Ag₂CuCoO₄ in P2/m
functional: r²SCAN+U+rVV10
formation energy: -0.7 eV atom⁻¹

Cu3ZnW4O16 in P1
functional: r²SCAN+U
formation energy: -1.8 eV atom⁻¹